formula; method; result
film of tetragonal Zr5Te4(110) on hexagonal Zr5Si3(10-10); r2SCAN+rVV10; "interface separation energy 2.22 J/m2; d_min (film–substrate) 2.84 angstrom; work function of Zr5Te4 minus that of Zr5Si3 0.0174 eV"
film of orthorhombic YCuS2(100) on monoclinic GdNbO4(110); r2SCAN+rVV10; "interface separation energy 1.07 J/m2; d_min (film–substrate) 2.26 angstrom; interfacial dipole 2.87 eV"
film of high-temperature BaSiO3(001) on rhombohedral Al2O3(0001); r2SCAN+rVV10; "interface separation energy 1.79 J/m2; d_min (film–substrate) 1.77 angstrom; interfacial dipole -0.940 eV"
film of body-centered cubic Na(111) on D019 Ti3Al(0001), lattice match 2; r2SCAN+rVV10; "interface separation energy 1.27 J/m2; d_min (film–substrate) 3.03 angstrom; work function of Na minus that of Ti3Al -1.73 eV"